First-principles data

1. Ti₂NbB₆ (No. 191): GGA-PBEsol 300 K nanowire resistivity for a square cross section 8 nm on a side 16.8 μΩ cm
2. Ca₃NdCu₂Al₂O₁₀ (No. 4), (10-1) face: r²SCAN surface energy 1.2 J m-2
3. YScSi₂O₄N₂ (No. 15), temperature: 300: HSE κL along the highest-κL direction (BTE, HSE06, 300 K) 12.75 W m-1 K-1, HSE06-BTE average κ_lat at 300 K with no isotope scattering 9.77 W m-1 K-1, relative contribution of four-phonon processes to the scattering of heat-carrying modes at 300 K, from the Boltzmann transport equation with HSE06 3.0 %, Λ at κ_cum/κL = 0.5 (HSE06 phonon BTE, 300 K) 56.3 nm, κph(300 K) along a from HSE06 Boltzmann transport calculations 9.00 W m-1 K-1, phononic thermal conductivity κph parallel to the crystallographic b axis at 300 K from the BTE at the HSE06 level 7.68 W m-1 K-1
4. Li₂₄B₃As₃(PO₄)₈ (No. 150): r2SCAN with independent particles and HSE06's gap, where absorption reaches 1 per μm photon energy at α = 1 × 10⁴ cm⁻¹ 1.19 eV
5. AlWO4 (Cmmm): r2SCAN+U crystallographic density Dx 7.64 g cm⁻³, E_compound − E_competing phases 13 meV atom⁻¹; vs observed: AlWO4 (C2/m): density = 7.69 g/cm³ (single crystal)
6. In₃S₄ (No. 227): r²SCAN crystallographic density Dx 4.66 g cm⁻³, cohesive energy 3.39 eV per atom, N(EF) 0.319 per eV per atom
7. CaNi3CoO8 (R-3m): r2SCAN+U crystallographic density Dx 4.49 g cm⁻³, E_compound − E_competing phases 52 meV atom⁻¹, N(EF) 0.33 per eV per atom
8. V₅P₃N (No. 193): r²SCAN magnetization M 0.0 μB/atom